Compound & Symmetry & System & Functional & Remark & Result \\
\hline
CoSi2 & Fm-3m & free-standing 1.23 nm thick (111) film, 12 atomic layers, both faces Si-terminated and cut 0.77 Å above the next Co layer & DFT-r2SCAN & this method missed its lab check on elements' work functions & work function Φ 5.17 eV \\
epitaxial V strained to the in-plane lattice of Os(0001) & - & θ = 2 ML & r²SCAN+rVV10 & - & Φ 4.22 eV; closest film–substrate contact to Os, first film layer 2.61 angstrom; net Bader charge per atom of the first layer 0.54 e; absolute Hirshfeld spin moment per atom of the top layer 1.49 μ_B; d-band center (ε$_d$) of the topmost layer relative to E$_F$ 0.68 eV \\
NiAl & Pm$\bar{3}$m, cubic & freestanding nanowire (growth direction [111], diameter 1.07 nm), 38 atoms per unit cell, composition Al$_{19}$Ni$_{19}$ & PBEsol on rescaled r²SCAN geometries & this method missed its lab check on elements' work functions & work function Φ 4.72 eV \\
clean Cu(111) & - & full inhibitor layer of CF3COOH (bound by CF3COOH → C2O2F3* + ½ H2), in-plane cell area 1.48 nm², areal density of 6.1 molecules/nm² & r²SCAN+rVV10 & - & Φ 6.32 eV \\
Cl adlayer on the mixed Al/Rh-terminated RhAl(110) surface & - & in-plane cell area 1.01 nm² & rev-vdW-DF2 & at best metastable in rev-vdW-DF2 & Φ at 10.9 adsorbates per nm² 5.81 eV; Bader net charge per adsorbed species (mean) at 10.9/nm² -0.61 e \\
adsorbed atomic hafnium on Hf/N-terminated HfN(100) & - & in-plane cell area 1.03 nm² & rev-vdW-DF2 & the program warned about an electronic state & Φ at 1.0 adsorbates per nm² 2.84 eV; Bader net charge per adsorbed species (mean) at 1.0/nm² 0.20 e; Φ at 9.7 adsorbates per nm² 4.16 eV; Bader net charge per adsorbed species (mean) at 9.7/nm² 0.23 e; Φ at 12.7 adsorbates per nm² 4.15 eV; Bader net charge per adsorbed species (mean) at 12.7/nm² 0.13 e \\
adlayer of PhMe on Mo(110) & - & in-plane cell area 1.12 nm² & rev-vdW-DF2 & - & Φ at 0.9 adsorbates per nm² 4.11 eV; Bader net charge per adsorbed species (mean) at 0.9/nm² -0.96 e; Φ at 1.8 adsorbates per nm² 3.70 eV; Bader net charge per adsorbed species (mean) at 1.8/nm² -1.05 e; Φ at 2.7 adsorbates per nm² 3.31 eV; Bader net charge per adsorbed species (mean) at 2.7/nm² -1.20 e \\
an adlayer of (CH3)3CN on Si-terminated Mo3Si(110) & - & 2.03 nm² cell & rev-vdW-DF2 & - & Φ at 3.4 adsorbates per nm² 3.52 eV; Bader net charge per adsorbed species (mean) at 3.4/nm² -1.20 e; Φ at 3.9 adsorbates per nm² 3.44 eV; Bader net charge per adsorbed species (mean) at 3.9/nm² -1.18 e \\
initially bare RuAl(110), after adsorbing 12.0 I per nm² & - & 1.00 nm² cell & r²SCAN+rVV10 & a rebuilt layer, which a real surface needn't reach; r2SCAN+rVV10's magnetism here may be an artefact; this method missed its lab check on level shifts & Φ 5.61 eV; change in surface work function compared with the surface before modification 0.78 eV \\
initially bare Ir(111), after adsorbing 11.8 F per nm² & - & 0.76 nm² cell & r²SCAN+rVV10 & this method missed its lab check on level shifts & Φ 8.37 eV; change in surface work function compared with the surface before modification 2.72 eV \\
(0001) surface of ruthenium with a quarter monolayer of oxygen in a (2×2) array of hcp hollows, following uptake of 7.9 fluorine atoms per square nanometer & - & surface area of 1.01 nm² per cell & RPBE//r²SCAN+rVV10 & r2SCAN+rVV10 missed its lab check on level shifts & Φ 6.91 eV; change in surface work function compared with the surface before modification 1.91 eV \\
initially bare TiN(111), ending in Ti, after replacing 3.2 N per nm² by 3 Cl each & - & surface area of 0.93 nm² per cell & r²SCAN+rVV10 & r2SCAN+rVV10's magnetism here may be an artefact & Φ 4.13 eV; change in surface work function compared with the surface before modification -0.44 eV \\
layer of Ti adatoms on the Si-terminated (111) surface of C54-phase TiSi$_2$ & - & in-plane cell area 1.36 nm² & rev-vdW-DF2 & the surface itself rearranges; at best metastable in rev-vdW-DF2; lies above a mixture of thinner and denser layers in rev-vdW-DF2; may be far too high, as forms that rebuild the surface were set aside & Φ at 8.8 adsorbates per nm² 3.72 eV; Bader net charge per adsorbed species (mean) at 8.8/nm² 0.79 e \\
atomic phosphorus adsorbed as a layer on Si-terminated Mo$_5$Si$_3$(110) & - & in-plane cell area 1.01 nm² & rev-vdW-DF2 & - & Φ at 15.9 adsorbates per nm² 4.81 eV; Bader net charge per adsorbed species (mean) at 15.9/nm² -0.24 e; Φ at 16.9 adsorbates per nm² 4.70 eV; Bader net charge per adsorbed species (mean) at 16.9/nm² -0.20 e; Φ at 17.9 adsorbates per nm² 4.63 eV; Bader net charge per adsorbed species (mean) at 17.9/nm² -0.21 e \\
IrAl & Pm$\bar{3}$m, cubic & substrate-free layer, 1.06 nm thick, parallel to the (110) plane, slab of 5 atomic layers, ordered F adlayer (7.9 atoms/nm²) on the top surface & DFT-r2SCAN & this method missed its lab check on elements' work functions & average work function of the top and bottom surfaces 5.63 eV \\
initially bare Pt(111), after adsorbing 7.5 O per nm² & - & 0.80 nm² cell & RPBE//r²SCAN+rVV10 & a rebuilt layer, which a real surface needn't reach; r2SCAN+rVV10 missed its lab check on level shifts; r2SCAN+rVV10's magnetism here may be an artefact & Φ 5.91 eV; change in surface work function compared with the surface before modification 0.41 eV \\
an adlayer of (CH3)3CN on Mo/N-terminated β-Mo2N(001) & - & 1.08 nm² cell & rev-vdW-DF2 & - & Φ at 0.9 adsorbates per nm² 3.69 eV; Bader net charge per adsorbed species (mean) at 0.9/nm² -0.93 e; Φ at 1.9 adsorbates per nm² 3.45 eV; Bader net charge per adsorbed species (mean) at 1.9/nm² -0.93 e; Φ at 2.8 adsorbates per nm² 3.23 eV; Bader net charge per adsorbed species (mean) at 2.8/nm² -0.92 e \\
Au & Fm$\bar{3}$m, cubic & freestanding nanowire (growth direction [110], diameter 0.73 nm), periodic cell containing 7 atoms & DFT-r2SCAN & this method missed its lab check on elements' work functions & work function Φ 5.03 eV \\
epitaxial Nb strained to the in-plane lattice of Ag(110) & - & θ = 3 ML & r²SCAN+rVV10 & - & Φ 3.65 eV; closest film–substrate contact to Ag, first film layer 2.91 angstrom; net Bader charge per atom of the first layer 0.51 e; absolute Hirshfeld spin moment per atom of the top layer 0.37 μ_B; d-band center (ε$_d$) of the topmost layer relative to E$_F$ 0.73 eV \\
NiSi & Pnma & free-standing 0.17 nm thick (010) film, 1 atomic layer & PBEsol on rescaled r²SCAN geometries & this method missed its lab check on elements' work functions; as cut, the layer is separate chains rather than a bonded sheet; partly reconstructed from the ideal cut & work function Φ 4.89 eV \\
one Ti atom on freestanding graphene with a single C vacancy surrounded by 3 substitutional N atoms in place of its rim atoms & - & adsorption site, 71-atom periodic sheet & r²SCAN+rVV10 & - & WF, atom side 2.90 eV \\
pseudomorphic Fe on Rh(110) & - & 1 monolayer & r²SCAN+rVV10 & the slab's magnetism may be an artefact & Φ 4.10 eV; closest film–substrate contact to Rh, first film layer 2.48 angstrom; net Bader charge per atom of the first layer 0.52 e; absolute Hirshfeld spin moment per atom of the top layer 3.46 μ_B; d-band center (ε$_d$) of the topmost layer relative to E$_F$ -1.80 eV \\
W & Im$\bar{3}$m, cubic & substrate-free layer, 2.92 nm thick, parallel to the (110) plane, 13-layer slab & PBEsol on rescaled r²SCAN geometries & this method missed its lab check on elements' work functions & work function Φ 4.90 eV \\
surface-bound N(CH$_3$)$_2$ on the Si-terminated (112) plane of tetragonal-phase MoSi$_2$ & - & in-plane cell area 1.24 nm² & rev-vdW-DF2 & the surface itself rearranges & Φ at 5.6 adsorbates per nm² 3.39 eV; Bader net charge per adsorbed species (mean) at 5.6/nm² -0.75 e; Φ at 6.5 adsorbates per nm² 3.35 eV; Bader net charge per adsorbed species (mean) at 6.5/nm² -0.75 e \\
NiSi$_2$ & Fm$\bar{3}$m, cubic & freestanding nanowire (growth direction [100], diameter 0.61 nm), 12 atoms per unit cell, composition Ni$_4$Si$_8$ & PBEsol on rescaled r²SCAN geometries & this method missed its lab check on elements' work functions; partly reconstructed from the ideal cut; run without spin, though it may be magnetic & work function Φ 4.81 eV \\
CuAl$_2$ & I4/mcm, tetragonal & substrate-free layer, 3.11 nm thick, parallel to the (110) plane, 29 atomic layers, symmetric Al termination, as-cut d$_{12}$ = 1.35 Å to the subsurface Al layer & RPBE on rescaled r²SCAN geometries & this method missed its lab check on elements' work functions & work function Φ 4.33 eV \\
Al & Fm$\bar{3}$m, cubic & substrate-free layer, 5.07 nm thick, parallel to the (111) plane, 22-layer slab & RPBE on rescaled r²SCAN geometries & this method missed its lab check on elements' work functions & work function Φ 3.99 eV \\
IrSi & Pnma, orthorhombic & substrate-free layer, 0.55 nm thick, parallel to the (100) plane, 6-atomic-layer slab, Si-terminated on both sides, unrelaxed spacing of 1.00 Å to the subsurface Ir layer & RPBE on rescaled r²SCAN geometries & this method missed its lab check on elements' work functions & work function Φ 5.00 eV \\
RuSi & Pm$\bar{3}$m, cubic & freestanding nanowire (growth direction [100], diameter 0.47 nm), 4 atoms per unit cell, composition Ru$_2$Si$_2$ & RPBE on rescaled r²SCAN geometries & this method missed its lab check on elements' work functions & work function Φ 3.99 eV \\
one Cu atom on free-standing graphene with a divacancy whose 4 rim atoms each carry one H & - & where it lands, in a periodic sheet of 74 atoms & r²SCAN+rVV10 & - & WF, atom side 4.20 eV \\
an adlayer of NH2 on Al-terminated γ-TiAl(110) & - & 1.37 nm² cell & rev-vdW-DF2 & - & Φ at 10.2 adsorbates per nm² 2.22 eV; Bader net charge per adsorbed species (mean) at 10.2/nm² -0.92 e \\
CH-covered Al/Sc-terminated Al$_3$Sc(111) & - & in-plane cell area 1.16 nm² & rev-vdW-DF2 & the surface itself rearranges; lies above a mixture of thinner and denser layers in rev-vdW-DF2 & Φ at 6.9 adsorbates per nm² 3.38 eV \\